First-principles data

GeC [P63/mmc] by N12 (remark: doubtful: it includes the strain energy of another functional's geometry) → ΔH$_{f}$ 0.80 eV atom⁻¹
Ba$_{4}$SSb$_{2}$ [I4/mmm, no. 139] by r2SCAN+SOC → ΔH$_{f}$ -1.51 eV atom⁻¹
CoMn$_{3}$Ni$_{12}$ [P4/mmm, no. 123] by PBEsol → ΔH$_{f}$ -0.06 eV atom⁻¹
LiFeSe2 [I41/amd] by r²SCAN (remark: doubtful: it includes the strain energy of another functional's geometry) → ΔH$_{f}$ -0.61 eV atom⁻¹
BaS$_{5}$Sr$_{4}$ [I4/mmm, no. 139] by PET-OMat-S (machine-learned potential) → ΔH$_{f}$ -2.12 eV atom⁻¹
AsPTa [P2/c, no. 13] by PET-MAD-S 1.6 (machine-learned potential) → ΔH$_{f}$ -0.63 eV atom⁻¹
ZnAl2GeO6 [P-6m2] by MACE-MPA-0 (machine-learned potential) → ΔH$_{f}$ -2.11 eV atom⁻¹
MnN2Se2 [P-3m1] by rMS-RPBEl (remark: doubtful: it includes the strain energy of another functional's geometry) → ΔH$_{f}$ -0.24 eV atom⁻¹
SSeW [Pm, no. 6] by LDA (remark: doubtful: it includes the strain energy of another functional's geometry) → ΔH$_{f}$ -0.81 eV atom⁻¹
Al$_{4}$NiRh$_{3}$ [P4/mmm, no. 123] by AM05 → ΔH$_{f}$ -0.98 eV atom⁻¹
MgPb$_{3}$S$_{4}$ [P4/mmm, no. 123] by PBEsol → ΔH$_{f}$ -0.73 eV atom⁻¹
CsTlCu2I4 [I222] by SCAN (remark: doubtful: it includes the strain energy of another functional's geometry) → ΔH$_{f}$ -0.77 eV atom⁻¹